First-principles data

Calculations on the reaction MoH2* + H* → MoH* + H2* on the Mo(111) surface with r2SCAN+rVV10//rev-vdW-DF2 (remark: this method puts whole depositions too far uphill) yield a reaction energy with each species adsorbed separately of 1.19 eV.
Calculations on the reaction Hf-O + HCl → Hf-Cl + H-O of one molecule with one Hf-O bond in amorphous HfO2 (mean over 3 typical bonds) with r2SCAN+rVV10 (remark: this method missed its lab check on reaction energies; a learned potential made the glass; the search is unsure in glasses with a metal; many such bonds gave no path; at some sites the attacked bond doesn't fully break; at some sites it includes a lasting rearrangement of the glass) yield an E(product) − E(empty glass) − E(free molecule) of 1.65 eV.
Calculations on the reaction O-H* + HfCpCl3 → O-HfCl3* + CpH (HfCpCl3 = trichloro(cyclopentadienyl)hafnium) at a full inhibitor layer of (dimethylamino)trimethylsilane (bound by SiMe3(NMe2) + H* → SiC3H9* + C2H7N; 2.8 per nm²) on amorphous SiO2 with 4.1 OH per 100 Å² of surface (1.45 nm² cell, gas at 10 Pa) with transition-state theory on rev-vdW-DF2//r2SCAN+rVV10 (remark: not checked against measurements; a higher saddle may lie on the way; one patch of a glass that a learned potential made; the slab has a lower form; with estimated vibrations) yield a log10(net TOF / s⁻¹) at 150 °C, without competing reactions of -31.6, a log10(net TOF / s⁻¹) at 250 °C, without competing reactions of -26.1 and a log10(net TOF / s⁻¹) at 350 °C, without competing reactions of -22.3.
Calculations on an In atom (bonded to 5 O; 3.74 Å from the defect) at interstitial H (charge -1; as H on metal; nearest metals Zn at 1.6 Å, In at 1.8 Å, In at 3.0 Å, Ga at 3.2 Å and In at 3.2 Å) in amorphous 4:1:1 indium-gallium-zinc oxide with r2SCAN (remark: not checked against measurements; a learned potential made the glass; usually not the lowest form at this charge; without the cell's charged background, about 0.2 eV higher per unit of positive charge; with the core hole its sign may differ) yield an initial-state ΔBE(In 1s) vs. the In mean in the defect-free film of 0.11 eV and an initial-state contribution to the In 1s binding energy shift, referenced to the same atom with no defect present of -0.09 eV.
Calculations on the reaction [C6H4S]H* + RuO4 → [C6H4S]ORuO2(OH)* at a full inhibitor layer of benzenethiol (bound by PhSH + NH2* → C6H5S* + NH3; 3.4 per nm²) on a-Si3N4 with 4.3 NH2/nm² and 4.3 NH/nm² (1.16 nm² cell, gas at 10 Pa) with transition-state theory on rev-vdW-DF2//r2SCAN+rVV10 (remark: not checked against measurements; its edge-sharing tetrahedra may be unusually reactive; one patch of a glass that a learned potential made; the slab has a lower form; with estimated vibrations) yield an activation energy of the reaction from the adsorbed state, from the local Arrhenius slope at 250 °C of 0.64 eV, a common logarithm of the forward reaction rate coefficient (per second, from the adsorbed state) at 250 °C of 5.9, a log10(k_−1/s⁻¹) for the reverse step at 250 °C of -2.6 and a lg of the reactive collision probability at the surface at 250 °C of -7.7.
With PBEsol on r2SCAN geometries, we obtain for an Li atom dissolved interstitially in amorphous LaAlO3 (charge +1, Fermi level at mid-gap, mean over cells' lowest sites) (remark: not checked against measurements; a learned potential made the glass) an E_sol vs. bulk Li of -1.78 eV and an E_sol (ref. free Li atom) of -3.46 eV.
With r2SCAN+rVV10, we obtain for antipolar orthorhombic (Pbca) Hf0.5Zr0.5O2 with Ce on 12.5% of the cation sites (stress-free, one quasi-random Hf14Zr14Ce4O64 cell) a crystal volume per cation-sublattice site of 34.25 Å³.
With RPBE//rev-vdW-DF2, we obtain for dissociation of adsorbed SiCl3CH3 into SiCl2CH3* and Cl* on Si-terminated CoSi2(111) (remark: not checked against measurements) a reaction energy with each species adsorbed separately of -0.09 eV.
Calculations on H at an interstitial site in amorphous In-Ga oxide (In:Ga = 1:1 at. ratio) (mean over samples) with HISS + transition-state theory with r2SCAN prefactors (remark: a learned potential made the glass; the activation energy is too high, to judge by measurements) yield a log₁₀(D / cm² s⁻¹) at 100 °C for EF = E_CBM, including trapping at q = -1 of -21.9, a log₁₀(D / cm² s⁻¹) at 200 °C for EF = E_CBM, including trapping at q = -1 of -17.5, a log₁₀(D / cm² s⁻¹) at 300 °C for EF = E_CBM, including trapping at q = -1 of -14.6 and a log₁₀(D / cm² s⁻¹) at 400 °C for EF = E_CBM, including trapping at q = -1 of -12.5.
With ωB97X-D3(BJ), we obtain for gaseous SeOBr⁺ (singlet, cation of: bromooxoselenium) a zero-point vibrational energy of 0.108 eV.
With r2SCAN+rVV10, we obtain for polar orthorhombic (Pca21) Hf0.5Zr0.5O2 with Ge on 6.25% of the cation sites ((001) film at +2% biaxial strain, one quasi-random Hf15Zr15Ge2O64 cell) a crystal volume per cation-sublattice site of 34.42 Å³, an average polar anion displacement relative to the fluorite structure of 0.207 angstrom and a half the trace of the in-plane stress tensor (tensile positive) of 7.1 GPa.
Calculations on the reaction Ge-H* + SiMe3(NMe2) → Ge-SiMe3* + HNMe2 (SiMe3(NMe2) = (dimethylamino)trimethylsilane) on Si0.5Ge0.5(100), with OH on each dimer's Si and H on its Ge, on alternate sides of the row (1.22 nm² cell, gas at 10 Pa) with transition-state theory on r2SCAN+rVV10 (remark: this method missed its lab check on sticking probabilities; one random arrangement of the alloy; with estimated vibrations) yield a log10(net TOF / s⁻¹) at 150 °C, without competing reactions of -7.7, a log10(net TOF / s⁻¹) at 250 °C, without competing reactions of -6.7, a log10(net TOF / s⁻¹) at 350 °C, without competing reactions of -6.0 and a log10(net TOF / s⁻¹) at 450 °C, without competing reactions of -5.4.
Calculations on the gas-phase dissociation 4-MeOC6H4NH2 → C6H6N (SMILES Nc1cc[c]cc1) + OCH3 (parent molecule: 4-methoxyaniline) with B2GP-PLYP-D3(BJ)//ωB97X-D3(BJ) (remark: not checked against measurements) yield a D_0 of 4.30 eV.
With harmonic transition-state theory on r2SCAN+rVV10//rev-vdW-DF2, we obtain for the dissociation of adsorbed CoH(PF3)4 into adsorbed Co(PF3)4 and H on PF3-precovered Al/Co-terminated CoAl(110) (1.9 PF3/nm²) (1.6 nm² cell) (remark: the same calculation in rev-vdW-DF2 missed its lab check on clean surfaces' barriers; the program warned about an electronic state; the slab's lower magnetic state isn't used; may be too fast, as any rise to the separated fragments isn't counted) a log10(k1/s⁻¹), forward step, T = 200 °C of 8.2, a log10(k1/s⁻¹), forward step, T = 300 °C of 9.1, a log10(k1/s⁻¹), forward step, T = 400 °C of 9.7 and a log10 of the reactive uptake coefficient at 300 °C, excluding site blocking by the layer of -1.7.
With r2SCAN, we obtain for an O atom (bonded to 3 In and 1 Zn; 3.92 Å from the defect) at interstitial H (charge -1; as H on metal; nearest metals In at 1.9 Å, In at 2.0 Å, Zn at 3.3 Å, Zn at 3.3 Å and Ga at 3.3 Å) in amorphous InGaZnO4 (remark: not checked against measurements; a learned potential made the glass; usually not the lowest form at this charge; without the cell's charged background, about 0.2 eV higher per unit of positive charge; with the core hole its sign may differ) an initial-state ΔBE(O 1s) vs. the O mean in the defect-free film of -0.61 eV and an initial-state contribution to the O 1s binding energy shift, referenced to the same atom with no defect present of -0.10 eV.
Calculations on the solution-phase equilibrium HO2⁻ + [Co(HO2)(H2O)5]²⁺ ⇌ [Co(H2O2)(O2)(H2O)4]⁺ + H2O (solvent: water) (ligand, in any protonation state: peroxide) with PBE0-D3(BJ)/SMD//B3LYP-D4 with 12 explicit outer waters (remark: the same calculation in ωB97M-V/SMD missed its lab check; the method's mean absolute error on like measurements is 2.2 log units; a ligand is largely a radical, so the oxidation state is only formal) yield a log10 of the complex formation constant at 25 °C of 10.1.
Calculations on the reaction Hf(OtBu)4 → Hf(OtBu)3* + OtBu* (Hf(OtBu)4 = tetrakis(tert-butoxo)hafnium) at a full inhibitor layer of aniline (bound by aniline → C6H6N* + ½ H2; 1.9 per nm²), less one molecule per cell, on clean ruthenium (0001) surface (1.57 nm² cell) with r2SCAN+rVV10 yield a Bader partial charge on the reacting Ru atom in the transition-state structure of 0.22 e, a Bader partial charge on the reacting Hf atom in the transition-state structure of 2.41 e and a Bader partial charge on the reacting O atom in the transition-state structure of -1.11 e.
Calculations on NaCl-type GaN with 12.5% Zn and 12.5% Si substitution on the cation sublattice (stress-free, one quasi-random Ga36Zn6Si6N48 cell) with r2SCAN+rVV10 (remark: the same calculation in HSE06 missed its lab check) yield a calculated bandgap energy (counting any defect levels) of 0.88 eV.
With transition-state theory on r2SCAN-D4//PBE0-D3(BJ), we obtain for the gas-phase reaction Ge(NEt2)4 + H2S → Ge(NEt2)3(SH) + HNEt2 (remark: not checked against measurements; a lower saddle may have been missed; the barrier from the reactants' complex may be much higher) a log10 of the pseudo-first-order rate constant in s⁻¹ at 100 Pa of co-reactant and 200 °C of -8.8, a log10 of the pseudo-first-order rate constant in s⁻¹ at 100 Pa of co-reactant and 300 °C of -7.1 and a log10 of the pseudo-first-order rate constant in s⁻¹ at 100 Pa of co-reactant and 400 °C of -5.8.
Calculations on AlCl2I adsorbed on Al-terminated Al3Ta(110) with rev-vdW-DF2 yield an adsorption-induced change in zero-point energy of 0.01 eV, a Bader charge on the adsorbate (net) of -1.01 e, a Δφ on adsorption at 1.4 nm² per adsorbate of 0.51 eV and an ω_max of the adsorbate (harmonic) of 326 cm-1.
With HSE06, we obtain for the complex formed by a Ga vacancy and an As atom occupying a N lattice site (V_Ga–As_N) in gallium nitride (net spin 0 μB at charge -1 and 1 μB at charge -2) (remark: the same atoms are lower as another defect; one charge is never the lowest (negative U)) a (−/2−) double acceptor level above the valence band of 2.50 eV and a (−/2−) double acceptor level below the conduction band of 0.71 eV.
With ωB97M-V//ωB97X-D3(BJ), we obtain for the gas-phase dissociative electron attachment e⁻ + BH2Br → BHBr⁻ + H (remark: not checked against measurements) a thermochemical reaction threshold ΔE(0 K) of 3.53 eV.
With HSE06 on r2SCAN geometries, we obtain for an In atom (bonded to 6 O; 3.31 Å from the defect) at an O vacancy holding one H (charge -1; as H on metal; the missing O was bonded to 3 In; nearest metals In at 2.1 Å, In at 2.2 Å, In at 2.4 Å, Ga at 2.9 Å and In at 3.5 Å) in amorphous 10:1:1 indium-gallium-zinc oxide (remark: such values missed their lab check, which had only other elements; a learned potential made the glass; it may ionize in a larger cell; metals trap two of the electrons, and in HSE06 such forms are almost never as stable as charge +1; includes a lasting rearrangement of the glass) a ¹¹⁵In NMR quadrupolar coupling parameter C_Q of -80 MHz.
With B2GP-PLYP-D3(BJ)//ωB97X-D3(BJ), we obtain for the gas-phase dissociation SiMe(OEt) → Si(OEt) + CH3 (remark: not checked against measurements) a D_0 of 3.05 eV.